* HfNi3Ge2 (P63/mmc): r²SCAN electronic density of states near the Fermi level (within about 0.4 eV) 0.550 states/eV per atom
* MgCu4Bi (F-43m, cubic), Sn substitutional on Bi, 12.5% Sn doping: HSE06 electronic density of states near the Fermi level (within about 0.4 eV) 0.255 states/eV per atom